First-principles data

With ωB97M-V//ωB97X-D3(BJ), we obtain for gaseous Ru(allyl)⁺ (triplet, cation of: (allyl)ruthenium) (remark: the singlet is spin-contaminated, so the true gap is probably about twice this) a singlet–triplet electronic energy gap (ES − ET) of 0.37 eV.
Calculations on gaseous WH5⁻ (triplet, anion of: tungsten pentahydride) with ωB97M-V//ωB97X-D3(BJ) (remark: the singlet is spin-contaminated, so the true gap is probably about twice this) yield a singlet–triplet electronic energy gap (ES − ET) of 0.31 eV.
Calculations on gaseous Ti(NMe2)2 (name: bis(dimethylamido)titanium) with B2GP-PLYP-D3(BJ)//ωB97X-D3(BJ) (remark: the singlet is spin-contaminated, so the true gap is probably about twice this) yield a singlet–triplet electronic energy gap (ES − ET) of 0.38 eV.
With PBE0-D3(BJ)//ωB97X-D3(BJ), we obtain for gaseous WOF⁻ (triplet, anion of: fluorooxotungsten) (remark: the singlet is spin-contaminated, so the true gap is probably about twice this; a ground state's spin is unsure) a singlet–triplet electronic energy gap (ES − ET) of 0.26 eV.
With PBE0-D3(BJ)//ωB97X-D3(BJ), we obtain for gaseous RuH(CO)⁺ (triplet, cation of: carbonylhydridoruthenium) (remark: the singlet is spin-contaminated, so the true gap is probably about twice this) a singlet–triplet electronic energy gap (ES − ET) of 0.30 eV.
With PBE0-D3(BJ)//ωB97X-D3(BJ), we obtain for gaseous SF⁺ (triplet, cation of: sulfur monofluoride) (remark: the singlet is spin-contaminated, so the true gap is probably about twice this) a singlet–triplet electronic energy gap (ES − ET) of 0.38 eV.
Calculations on gaseous CI⁻ (triplet, anion of: iodomethylidyne radical) with r2SCAN-D4//ωB97X-D3(BJ) (remark: the singlet is spin-contaminated, so the true gap is probably about twice this) yield a singlet–triplet electronic energy gap (ES − ET) of 0.34 eV.
Calculations on gaseous HfCl(NH3)⁻ (triplet, anion of: amminechlorohafnium) with PBE0-D3(BJ)//ωB97X-D3(BJ) (remark: the singlet is spin-contaminated, so the true gap is probably about twice this; a ground state's spin is unsure; more diffuse functions might bind the anion more) yield a singlet–triplet electronic energy gap (ES − ET) of 0.03 eV.
With ωB97M-V//ωB97X-D3(BJ), we obtain for gaseous Mo(EtCp)2 (name: bis(ethylcyclopentadienyl)molybdenum) (remark: the singlet is spin-contaminated, so the true gap is probably about twice this) a singlet–triplet electronic energy gap (ES − ET) of 0.26 eV.
Calculations on gaseous Sn(NEtMe)⁻ (triplet, anion of: (ethylmethylamido)tin) with r2SCAN-D4//ωB97X-D3(BJ) (remark: the singlet is spin-contaminated, so the true gap is probably about twice this) yield a singlet–triplet electronic energy gap (ES − ET) of 0.17 eV.
Calculations on gaseous Ru(O2CH)3⁺ (triplet, cation of: tris(formato)ruthenium) with ωB97M-V//ωB97X-D3(BJ) yield a singlet–triplet electronic energy gap (ES − ET) of 0.18 eV.
Calculations on gaseous NbMe3 (name: trimethylniobium) with PBE0-D3(BJ)//ωB97X-D3(BJ) (remark: the singlet is spin-contaminated, so the true gap may differ much) yield a singlet–triplet electronic energy gap (ES − ET) of 0.22 eV.
Calculations on gaseous Mo(iPrCp)H (name: hydrido(isopropylcyclopentadienyl)molybdenum) with B2GP-PLYP-D3(BJ)//ωB97X-D3(BJ) (remark: the singlet is spin-contaminated, so the true gap is probably about twice this; a ground state's spin is unsure) yield a singlet–triplet electronic energy gap (ES − ET) of 0.22 eV.
With ωB97M-V//ωB97X-D3(BJ), we obtain for gaseous MoF3Cl (name: chlorotrifluoromolybdenum) (remark: the singlet is spin-contaminated, so the true gap is probably about twice this) a singlet–triplet electronic energy gap (ES − ET) of 0.35 eV.
With ωB97M-V//ωB97X-D3(BJ), we obtain for gaseous Sn(SH)⁻ (triplet, anion of: (sulfanyl)tin) (remark: the singlet is spin-contaminated, so the true gap is probably about twice this) a singlet–triplet electronic energy gap (ES − ET) of 0.15 eV.
With r2SCAN-D4//ωB97X-D3(BJ), we obtain for gaseous Mo(NtBu)(OH)⁻ (triplet, anion of: (tert-butylimido)(hydroxo)molybdenum) (remark: the singlet is spin-contaminated, so the true gap is probably about twice this) a singlet–triplet electronic energy gap (ES − ET) of 0.06 eV.
Calculations on gaseous NiO (name: nickel monoxide) with B2GP-PLYP-D3(BJ)//ωB97X-D3(BJ) (remark: the singlet is spin-contaminated, so the true gap is probably about twice this; spin-contaminated) yield a singlet–triplet electronic energy gap (ES − ET) of 0.80 eV.
Calculations on gaseous RhClBr⁺ (triplet, cation of: bromochlororhodium) with PBE0-D3(BJ)//ωB97X-D3(BJ) (remark: the singlet is spin-contaminated, so the true gap is probably about twice this; a ground state's spin is unsure) yield a singlet–triplet electronic energy gap (ES − ET) of 0.20 eV.
Calculations on gaseous RuCp(CO)⁻ (triplet, anion of: carbonyl(cyclopentadienyl)ruthenium) with r2SCAN-D4//ωB97X-D3(BJ) (remark: the singlet is spin-contaminated, so the true gap is probably about twice this) yield a singlet–triplet electronic energy gap (ES − ET) of 0.16 eV.
Calculations on gaseous Ru(acac)(CO)⁻ (triplet, anion of: (acetylacetonato)(carbonyl)ruthenium) with B2GP-PLYP-D3(BJ)//ωB97X-D3(BJ) (remark: the singlet is spin-contaminated, so the true gap may differ much; a ground state's spin is unsure) yield a singlet–triplet electronic energy gap (ES − ET) of 0.17 eV.
With PBE0-D3(BJ)//ωB97X-D3(BJ), we obtain for gaseous NiBr(NH2) (name: amidobromonickel) (remark: the singlet is spin-contaminated, so the true gap is probably about twice this) a singlet–triplet electronic energy gap (ES − ET) of 0.49 eV.
Calculations on gaseous TaOI2⁻ (triplet, anion of: diiodooxotantalum) with ωB97M-V//ωB97X-D3(BJ) (remark: the singlet is spin-contaminated, so the true gap may differ much; a ground state's spin is unsure) yield a singlet–triplet electronic energy gap (ES − ET) of 0.02 eV.
Calculations on gaseous WOBr⁻ (triplet, anion of: bromooxotungsten) with r2SCAN-D4//ωB97X-D3(BJ) (remark: the singlet is spin-contaminated, so the true gap is probably about twice this; a ground state's spin is unsure) yield a singlet–triplet electronic energy gap (ES − ET) of -0.06 eV.
With ωB97M-V//ωB97X-D3(BJ), we obtain for gaseous ReF4⁻ (triplet, anion of: rhenium tetrafluoride) (remark: the singlet is spin-contaminated, so the true gap may differ much; a ground state's spin is unsure) a singlet–triplet electronic energy gap (ES − ET) of 0.37 eV.
With PBE0-D3(BJ)//ωB97X-D3(BJ), we obtain for gaseous As(SiH3) (name: (silyl)arsenic) (remark: the singlet is spin-contaminated, so the true gap is probably about twice this) a singlet–triplet electronic energy gap (ES − ET) of 0.33 eV.
With ωB97M-V//ωB97X-D3(BJ), we obtain for gaseous ReOCl2⁺ (triplet, cation of: dichlorooxorhenium) (remark: the singlet is spin-contaminated, so the true gap may differ much; a ground state's spin is unsure) a singlet–triplet electronic energy gap (ES − ET) of 0.03 eV.
Calculations on gaseous TaH2⁻ (triplet, anion of: tantalum dihydride) with r2SCAN-D4//ωB97X-D3(BJ) (remark: the singlet is spin-contaminated, so the true gap is probably about twice this; a ground state's spin is unsure) yield a singlet–triplet electronic energy gap (ES − ET) of 0.09 eV.
Calculations on gaseous HfCp2H⁻ (triplet, anion of: bis(cyclopentadienyl)hydridohafnium) with ωB97M-V//ωB97X-D3(BJ) (remark: a ground state's spin is unsure; more diffuse functions might bind the anion more) yield a singlet–triplet electronic energy gap (ES − ET) of 0.01 eV.
With r2SCAN-D4//ωB97X-D3(BJ), we obtain for gaseous RuEt⁻ (triplet, anion of: ethylruthenium) (remark: the singlet is spin-contaminated, so the true gap is probably about twice this) a singlet–triplet electronic energy gap (ES − ET) of 0.54 eV.
With ωB97M-V//ωB97X-D3(BJ), we obtain for gaseous Ta(OH) (name: hydroxotantalum) (remark: the singlet is spin-contaminated, so the true gap is probably about twice this) a singlet–triplet electronic energy gap (ES − ET) of 0.36 eV.
Calculations on gaseous Ni(OMe)⁺ (triplet, cation of: methoxonickel) with B2GP-PLYP-D3(BJ)//ωB97X-D3(BJ) (remark: the singlet is spin-contaminated, so the true gap is probably about twice this) yield a singlet–triplet electronic energy gap (ES − ET) of 0.02 eV.
With ωB97M-V//ωB97X-D3(BJ), we obtain for gaseous CuCl(OH)⁺ (triplet, cation of: chloro(hydroxo)copper) (remark: the singlet is spin-contaminated, so the true gap is probably about twice this; a ground state's spin is unsure) a singlet–triplet electronic energy gap (ES − ET) of 0.08 eV.